Calculated properties

With rev-vdW-DF2//r2SCAN+rVV10, we obtain for the reaction Si2H6 → SiH3* + SiH3* (dissociative adsorption) on unpassivated TiN(100) surface (1.16 nm² cell) (remark: not checked against measurements) an adsorption energy before reaction, E(adsorbed) − E(separated) of -0.77 eV and an E(product) − E(separated reactants) of -0.77 eV.
With HSE06-D3(BJ)//r2SCAN+rVV10 with a CCSD(T) cluster correction, we obtain for the etch step (*Si)GeH2Cl + HCl(g) → *SiH + GeH2Cl2(g) (HCl breaking the last Ge-Si back bond) on Si(111) surface with each topmost Si atom bonded to one H atom (1.15 nm² cell) (remark: not checked against measurements) an E_ads = E(surface + reactant) − E(surface) − E(reactant) of -0.24 eV, a reaction energy from separated reactants to separated products of -0.04 eV, a relative energy of the adsorbed product state (separated reactants = 0) of -0.33 eV and a desorption energy of the gas-phase product of 0.30 eV.
With rev-vdW-DF2//r2SCAN+rVV10, we obtain for the reaction Ge-H* + HfCl4 → Ge-HfCl3* + HCl (ligand exchange on a hydrogen-ended surface) on H-terminated Ge(111) with one H per top-layer Ge atom (1.25 nm² cell) (remark: not checked against measurements) an adsorption energy before reaction, E(adsorbed) − E(separated) of -0.37 eV, a reaction energy from separated reactants to separated products of 1.14 eV, an energy change from separated reactants to products still adsorbed on the surface of 0.95 eV and a product desorption energy of 0.19 eV.
With RPBE//r2SCAN+rVV10, we obtain for the etch step (*N)2(*NH)Si(OH) + HF(g) → (*N)(*NH)SiF(OH) + *NH (HF breaking the Si-N back bond (to *N)) on β-Si3N4(0001) surface with 6.0 OH groups and 6.0 NH groups per nm² (1.50 nm² cell) (remark: not checked against measurements; the surface is metastable, as it has a lower form) an E_ads = E(surface + reactant) − E(surface) − E(reactant) of -0.23 eV, an energy change on forming the product from the separated reactants of 0.69 eV and an energy change on forming the product from the separated reactants at the most favourable site identified of 0.01 eV.